Computed values

Zn3MgSe4 (P-43m), K on the Zn site, alloy with an ordered atomic arrangement / DD-RSH-CAM (remark: this charge state isn't settled) / d_NN(K–Se) at q = +3 2.94 Å / off-center distance of the K dopant, charge state +3 1.45 Å / d_NN(K–Se) at q = +1 2.90 Å / off-center distance of the K dopant, charge state +1 1.81 Å / d_NN(K–Se) at q = 0 2.90 Å / off-center distance of the K dopant, charge state 0 0.45 Å
ZnMgSe₂ (P-4m2, no. 115), interstitial K atom (Kᵢ), ordered alloy / r2SCAN+rVV10 / d_NN(K–Se) at q = 0 2.87 Å